## Cs2TiBr4Cl2 (space group I4/mmm)
optB88-vdW results
GH: 7.85 GPa
isotropic Young's modulus in the Voigt–Reuss–Hill (VRH) scheme: 20.09 GPa
C11: 28.22 GPa
C12: 6.00 GPa
C13: 11.36 GPa

## 2H-YCuO₂
r2SCAN meta-GGA results
GH: 35.80 GPa
isotropic Young's modulus in the Voigt–Reuss–Hill (VRH) scheme: 98.19 GPa
C11: 189.8 GPa
C12: 68.49 GPa
C13: 92.92 GPa

## monoclinic CdHg₂In₃Sb₃O₃ (space group Cm)
DFT (PBEsol) results
GH: 9.29 GPa
isotropic Young's modulus in the Voigt–Reuss–Hill (VRH) scheme: 24.73 GPa
Poisson's ratio (Hill): 0.331
longitudinal acoustic velocity (polycrystalline average): 2.501 km s⁻¹
transverse sound velocity vt of the polycrystalline aggregate: 1.258 km s⁻¹

## orthorhombic BiSbS₂O₂ (space group Cmcm)
MACE-MPA-0 (machine-learned potential) results
GH: 28.06 GPa
isotropic Young's modulus in the Voigt–Reuss–Hill (VRH) scheme: 76.42 GPa
frequency of the highest optical mode at Γ in the computed cell: 529.5 cm-1
Poisson's ratio (Hill): 0.362
longitudinal acoustic velocity (polycrystalline average): 4.478 km s⁻¹
transverse sound velocity vt of the polycrystalline aggregate: 2.083 km s⁻¹

## tetragonal CaYIr₂ (space group P4/mmm)
PET-OMat-S (machine-learned potential) results
GH: 38.88 GPa
isotropic Young's modulus in the Voigt–Reuss–Hill (VRH) scheme: 102.8 GPa
C11: 132.0 GPa
C12: 87.17 GPa
C13: 73.46 GPa
C33: 134.8 GPa

## tetragonal Al₂SnS (space group I-42d)
DFT-LDA results
GH: 28.55 GPa
isotropic Young's modulus in the Voigt–Reuss–Hill (VRH) scheme: 73.63 GPa
C11: 80.13 GPa
C12: 49.92 GPa
C13: 44.15 GPa

## rhombohedral HfMo₄ (space group R-3m)
PET-OMat-S (machine-learned potential) results
GH: 81.99 GPa
isotropic Young's modulus in the Voigt–Reuss–Hill (VRH) scheme: 217.8 GPa
C11: 314.5 GPa
C12: 154.6 GPa
C13: 168.1 GPa
C33: 293.7 GPa

## monoclinic Ta₅W₃N₈ (space group C2/m)
MACE-MPA-0 (machine-learned potential) results
GH: 168.6 GPa
isotropic Young's modulus in the Voigt–Reuss–Hill (VRH) scheme: 447.0 GPa
frequency of the highest optical mode at Γ in the computed cell: 552.4 cm-1
Poisson's ratio (Hill): 0.325
longitudinal acoustic velocity (polycrystalline average): 6.502 km s⁻¹
transverse sound velocity vt of the polycrystalline aggregate: 3.308 km s⁻¹

## HgGa4P4Te (space group R3m)
PET-MAD-S 1.6 (machine-learned potential) results
GH: 32.66 GPa
isotropic Young's modulus in the Voigt–Reuss–Hill (VRH) scheme: 84.57 GPa
C11: 120.5 GPa
C12: 40.82 GPa
C13: 36.31 GPa
C33: 152.8 GPa

## monoclinic Ra₃Sr₃S₅O (space group Cm)
PET-MAD-S 1.6+D3(BJ) (machine-learned potential) results
GH: 25.69 GPa
isotropic Young's modulus in the Voigt–Reuss–Hill (VRH) scheme: 63.28 GPa
frequency of the highest optical mode at Γ in the computed cell: 274.6 cm-1
mixing energy relative to RaSrS₂ and RaSrO₂ in the R-3m structure: 52.04 meV per atom
Poisson's ratio (Hill): 0.231
longitudinal acoustic velocity (polycrystalline average): 3.732 km s⁻¹

## orthorhombic Pb₃MgSeTe₃ (space group Amm2)
PET-OMAD-S (machine-learned potential) results
GH: 18.29 GPa
isotropic Young's modulus in the Voigt–Reuss–Hill (VRH) scheme: 46.95 GPa
Poisson's ratio (Hill): 0.284
longitudinal acoustic velocity (polycrystalline average): 2.845 km s⁻¹
transverse sound velocity vt of the polycrystalline aggregate: 1.563 km s⁻¹
elastic Debye temperature θD: 165.7 K

## trigonal Na₆OTe₂ (space group P-3m1)
PET-OMat-S (machine-learned potential) results
GH: 14.59 GPa
isotropic Young's modulus in the Voigt–Reuss–Hill (VRH) scheme: 36.61 GPa
C11: 44.93 GPa
C12: 15.23 GPa
C13: 15.62 GPa
C33: 41.25 GPa

## tetragonal TiZrAg (space group I4mm)
PET-OMat-S (machine-learned potential) results
GH: 39.02 GPa
isotropic Young's modulus in the Voigt–Reuss–Hill (VRH) scheme: 103.5 GPa
C11: 161.1 GPa
C12: 42.00 GPa
C13: 89.81 GPa
C33: 130.5 GPa

## GaAl2B2As5 (space group Imm2)
DFT (PBEsol) results
GH: 55.44 GPa
isotropic Young's modulus in the Voigt–Reuss–Hill (VRH) scheme: 138.1 GPa
Poisson's ratio (Hill): 0.245
empirical Vickers hardness estimate: 8.372 GPa
longitudinal acoustic velocity (polycrystalline average): 5.978 km s⁻¹

## Sc3SbTe2 (space group Immm)
PET-OMAD-S (machine-learned potential) results
GH: 37.25 GPa
isotropic Young's modulus in the Voigt–Reuss–Hill (VRH) scheme: 94.82 GPa
Poisson's ratio (Hill): 0.273
longitudinal acoustic velocity (polycrystalline average): 4.529 km s⁻¹
transverse sound velocity vt of the polycrystalline aggregate: 2.533 km s⁻¹
elastic Debye temperature θD: 289.4 K

## rhombohedral Lu₂Ru₃Pt (space group R-3m)
SevenNet-0 (machine-learned potential) results
GH: 29.74 GPa
isotropic Young's modulus in the Voigt–Reuss–Hill (VRH) scheme: 84.89 GPa
C11: 242.8 GPa
C12: 179.9 GPa
C13: 160.5 GPa
C33: 267.9 GPa

## trigonal B₃P₂Bi (space group P3m1)
PET-OMAD-S (machine-learned potential) results
GH: 92.46 GPa
isotropic Young's modulus in the Voigt–Reuss–Hill (VRH) scheme: 223.9 GPa
C11: 259.9 GPa
C12: 74.53 GPa
C13: 50.23 GPa
C33: 291.7 GPa

## trigonal SrTiV₂O₈ (space group P-3m1)
DFT (PBEsol) results
GH: 31.67 GPa
isotropic Young's modulus in the Voigt–Reuss–Hill (VRH) scheme: 84.01 GPa
C11: 152.8 GPa
C12: 80.19 GPa
C13: 42.68 GPa

## trigonal K₂NaTa₃O₉ (space group P-3m1)
DFT (PBEsol) results
GH: 124.1 GPa
isotropic Young's modulus in the Voigt–Reuss–Hill (VRH) scheme: 309.5 GPa
C11: 361.5 GPa
C12: 109.3 GPa
C13: 141.7 GPa

## NaMgCuF6 (space group P312)
SevenNet-l3i5 (machine-learned potential) results
GH: 19.48 GPa
isotropic Young's modulus in the Voigt–Reuss–Hill (VRH) scheme: 50.22 GPa
C11: 88.57 GPa
C12: 39.58 GPa
C13: 23.27 GPa
C33: 41.42 GPa

## Pd4Ni (space group I4/mmm)
MACE-MPA-0 (machine-learned potential) results
GH: 56.66 GPa
isotropic Young's modulus in the Voigt–Reuss–Hill (VRH) scheme: 151.6 GPa
C11: 242.6 GPa
C12: 82.33 GPa
C13: 138.6 GPa
C33: 196.5 GPa

## Pb3CdTe4 (space group C2/m)
GFN1-xTB (tight binding) results
GH: 27.18 GPa
isotropic Young's modulus in the Voigt–Reuss–Hill (VRH) scheme: 72.53 GPa
Poisson's ratio (Hill): 0.335
longitudinal acoustic velocity (polycrystalline average): 3.554 km s⁻¹
transverse sound velocity vt of the polycrystalline aggregate: 1.772 km s⁻¹
elastic Debye temperature θD: 190.8 K

## BaSrWAlO6 (space group F-43m)
PET-MAD-S 1.6 (machine-learned potential) results
GH: 104.4 GPa
isotropic Young's modulus in the Voigt–Reuss–Hill (VRH) scheme: 262.4 GPa
frequency of the highest optical mode at Γ in the computed cell: 811.5 cm-1
mixing energy relative to Ba₂WAlO₆ and Sr₂WAlO₆ in the Fm-3m structure: 8.760 meV per atom
Poisson's ratio (Hill): 0.257
longitudinal acoustic velocity (polycrystalline average): 6.587 km s⁻¹

## orthorhombic Rb₂K₃AgO₂Te (space group Pmm2)
DFT (PBEsol) results
GH: 10.51 GPa
isotropic Young's modulus in the Voigt–Reuss–Hill (VRH) scheme: 27.37 GPa
frequency of the highest optical mode at Γ in the computed cell: 537.4 cm-1
mixing energy relative to Rb₅AgO₂Te and K₅AgO₂Te in the P4/mmm structure: 2.983 meV per atom
Poisson's ratio (Hill): 0.302
longitudinal acoustic velocity (polycrystalline average): 3.339 km s⁻¹

## trigonal Sn₁₁C (space group P3m1)
MACE-MPA-0 (machine-learned potential) results
GH: 11.50 GPa
isotropic Young's modulus in the Voigt–Reuss–Hill (VRH) scheme: 31.53 GPa
C11: 55.31 GPa
C12: 36.45 GPa
C13: 28.63 GPa
C33: 68.97 GPa

## triclinic SnPb₅C₄Ge₂ (space group P1)
PET-MAD-S 1.6 (machine-learned potential) results
GH: 36.68 GPa
isotropic Young's modulus in the Voigt–Reuss–Hill (VRH) scheme: 93.53 GPa
frequency of the highest optical mode at Γ in the computed cell: 532.5 cm-1
mixing energy relative to Pb₃C₂Ge and Sn₃C₂Ge in the Imm2 structure: -0.620 meV per atom
Poisson's ratio (Hill): 0.275
longitudinal acoustic velocity (polycrystalline average): 3.737 km s⁻¹

## rhombohedral SnHfO₃ (space group R3m)
PET-OMAD-S+D3(BJ) (machine-learned potential) results
GH: 55.88 GPa
isotropic Young's modulus in the Voigt–Reuss–Hill (VRH) scheme: 146.5 GPa
frequency of the highest optical mode at Γ in the computed cell: 812.3 cm-1
Poisson's ratio (Hill): 0.311
longitudinal acoustic velocity (polycrystalline average): 4.948 km s⁻¹
transverse sound velocity vt of the polycrystalline aggregate: 2.592 km s⁻¹

## hexagonal Zr₄AsC₂S (space group P-6m2)
MACE-MPA-0 (machine-learned potential) results
GH: 93.96 GPa
isotropic Young's modulus in the Voigt–Reuss–Hill (VRH) scheme: 235.0 GPa
C11: 264.9 GPa
C12: 83.27 GPa
C13: 111.0 GPa
C33: 277.7 GPa

## rhombohedral IrAuCu₂ (space group R3m)
PET-OMat-S (machine-learned potential) results
GH: 61.72 GPa
isotropic Young's modulus in the Voigt–Reuss–Hill (VRH) scheme: 166.4 GPa
C11: 310.8 GPa
C12: 156.8 GPa
C13: 116.5 GPa
C33: 256.3 GPa

## orthorhombic ordered Sn₀.₅Si₀.₅O₂ (space group Cmmm)
r2SCAN meta-GGA results
GH: 141.4 GPa
isotropic Young's modulus in the Voigt–Reuss–Hill (VRH) scheme: 359.2 GPa
Poisson's ratio (Hill): 0.270
longitudinal acoustic velocity (polycrystalline average): 8.720 km s⁻¹
transverse sound velocity vt of the polycrystalline aggregate: 4.895 km s⁻¹

## tetragonal Ca₂AuPd (space group P4/mmm)
PET-OMAD-S (machine-learned potential) results
GH: 24.13 GPa
isotropic Young's modulus in the Voigt–Reuss–Hill (VRH) scheme: 63.53 GPa
C11: 93.10 GPa
C12: 33.18 GPa
C13: 46.25 GPa
C33: 81.13 GPa

## trigonal ordered Rb₀.₅K₀.₅AgSe (space group P-3m1)
PET-OMat-S+D3(BJ) (machine-learned potential) results
GH: 17.88 GPa
isotropic Young's modulus in the Voigt–Reuss–Hill (VRH) scheme: 44.92 GPa
C11: 80.21 GPa
C12: 36.37 GPa
C13: 13.79 GPa
C33: 30.39 GPa